Computed values

The band of the Si-O stretch of OH bonded to Si (mixed with the motion of the slab's own bonds; the lower in wavenumber of 2 such; one mode per cell) at the reacting site after the step O-H* + Mo(NtBu)2(NMe2)2 → O-Mo(NtBu)2(NMe2)* + HNMe2 on hydroxylated α-cristobalite SiO2(101) (single silanols, 4.9 OH/nm²) (cell area 1.6 nm²) was studied in DFT-PBEsol (remark: the product may have lower forms), where its average length of the stretching bonds equals 1.643 Å. The band of the Si-Cl stretch of Cl bonded to Si (mixed with the motion of the slab's own bonds; 2 modes per cell) at the reacting site after the step SiH2Cl2(g) → SiH2Cl* + Cl* (at the two atoms of one dimer (bare Si and bare Si)) on otherwise H-terminated Si(001)-2×1 (cell area 2.4 nm²) was studied in DFT-PBEsol (remark: the product may have lower forms), where its average length of the stretching bonds equals 2.077 Å. Within r2SCAN+rVV10, the band of the N-H stretch of hydrogen-bonded NH bonded to two Si (one mode per cell) at the reacting site after the step N-H* + SiMe3(NMe2) → N-SiMe2(NMe2)* + CH4 on β-Si3N4(0001) with 6.0 NH2 and 6.0 NH per nm² (1.5 nm² cell) (remark: the product may have lower forms) is found to have an average length of the stretching bonds of 1.024 Å, a Cartesian spring constant between the bonded atoms along the internuclear axis of 36.4 eV/Å² and a d(H···N) of 1.97 Å. The band of the O-H stretch of hydrogen-bonded OH bonded to two Hf (the highest in wavenumber of 3 such; one mode per cell) at the reacting site after the step (O)2HfCl2* + H2O → (O)2HfCl(OH)* + HCl (earlier: HfCl4 binds at O-H and loses Cl as HCl, then the grafted group loses Cl as HCl to another O-H) on OH-covered monoclinic HfO2(-111) (2.3 terminal OH nm⁻², 2.3 bridging OH nm⁻²) (cell area 1.3 nm²) was studied in rev-vdW-DF2 (remark: the product may have lower forms), where its average length of the stretching bonds equals 0.982 Å.